The neutral H interstitial (H_i) in Cu10SrZr [Pmmm, no. 47] (24-atom cell) was studied in r2SCAN, where its largest shift of a host atom equals 0.087 Å.